First-principles data

Calculations on one excess Au atom in IrSi [Pnma] (having replaced one Ir by kick-out, that Ir pushed off its site) with DFT (r2SCAN) yield a Bader charge of Au of -0.43 e, a magnetic moment of Au of 0 μB, a relaxation volume of 23.2 Å³, a shortest Au-Si distance of 2.50 Å and a shortest Au-Ir distance of 2.77 Å.